When Ag$_{2}$SnGeSi$_{2}$P$_{6}$ (P1) (P1 site ordering, fraction of unlike pairs = 57%) is calculated with PET-MAD-S 1.6 (machine-learned potential), the E$_{rel}$ (reference: P1 ordering, 71% unlike pairs) is -1.247 meV/atom.